{"compound": "perovskite CaZrS3", "space_group": "Pnma", "system": "(010) surface", "method": "band alignment (HSE06, as a correction to r2SCAN+rVV10)", "remark": "from the mean of two faces 1.5 eV apart; about 0.9 eV more on a face of like energy", "limiting carrier injection barrier from rutile TiO2 (HSE06) [eV]": -2.32, "HSE06 valence band offset Ev(rutile TiO2) − Ev(material) [eV]": -2.32}